Simulation summary

Sc2LuAlO6 (P-6m2), at 16 GPa by DFT (LDA) -> calculated minimum direct energy gap 3.498 eV
GaInPAs (No. 156), (11-20) plane strained biaxially by -0.5% by WC -> calculated minimum direct energy gap 0.332 eV